Calculations on perovskite CaTiO3:Zr (2 Zr_Ti per 8 f.u.) (disorder modeled by one quasirandom supercell at zero stress) with r²SCAN+rVV10 (remark: not checked against measurements) yield an energy with respect to 0.75 CaTiO3 + 0.25 CaZrO3 in their perovskite phases of 68.5 meV per formula unit.